Relaxed structures from a DFT study of the aqueous cleavage of the Si-O bond of Si(OSiH3)(OH)2-OSiH3 (a cluster model of SiO2) by H2SO4; 3 further explicit waters, its parts already together

They can include metastable forms and fragments. Learned potentials proposed many of the starting structures.

An intermediate (16 H, 11 O, 1 S and 3 Si atoms, singlet), relaxed in B3LYP-D4 in a continuum of water:
31
pbc="F F F"
O -1.514 0.952 -0.529
Si 0.083 0.584 -0.261
O 0.589 -0.988 0.017
O 1.107 1.782 0.191
Si 1.621 2.552 1.554
O 0.51 0.559 -1.935
Si 1.595 1.418 -2.826
O -0.661 -0.988 3.521
S -1.483 -0.284 2.392
O -2.448 0.545 3.069
O -2.055 -1.328 1.547
O -0.471 0.528 1.648
O -2.547 -2.09 -0.92
O 1.372 -2.009 2.383
O -1.101 -1.453 -2.816
H -1.718 1.087 -1.466
H 0.991 -1.401 -0.762
H 2.191 1.591 2.528
H 2.683 3.494 1.128
H 0.522 3.318 2.188
H 1.282 2.869 -2.805
H 2.98 1.217 -2.331
H 1.504 0.923 -4.22
H 0.19 -1.436 3.126
H -2.28 -1.708 -0.029
H -1.885 -1.786 -1.73
H -3.445 -1.766 -1.116
H 1.217 -1.657 1.468
H 2.193 -1.59 2.688
H -0.461 -0.72 -2.619
H -0.561 -2.216 -3.081

An intermediate (16 H, 11 O, 1 S and 3 Si atoms, singlet), relaxed in B3LYP-D4 in a continuum of water:
31
pbc="F F F"
O 1.401 0.736 -0.422
Si -0.045 0.301 -1.106
O -0.494 0.801 -2.61
O -1.05 -0.537 -0.132
Si -2.191 -1.708 0
O -0.778 1.9 -0.497
Si -1.199 3.269 -1.407
O 2.788 -1.654 -0.817
S 1.602 -2.313 -1.346
O 0.861 -3.004 -0.188
O 0.652 -1.249 -1.88
O 1.81 -3.291 -2.38
O -1.14 1.902 1.991
O 1.155 -2.2 2.112
O 1.173 0.492 2.314
H 2.134 0.102 -0.553
H -0.213 0.253 -3.358
H -3.526 -1.066 0.073
H -2.157 -2.616 -1.171
H -1.949 -2.471 1.244
H -1.517 4.29 -0.385
H -2.385 2.987 -2.237
H -0.043 3.686 -2.222
H 1.4 0.708 1.379
H 1.025 -2.596 0.815
H -0.326 1.441 2.315
H -0.946 1.936 0.541
H 1.989 -2.534 2.48
H 1.182 -1.21 2.221
H -1.108 2.795 2.371
H 1.893 0.852 2.855
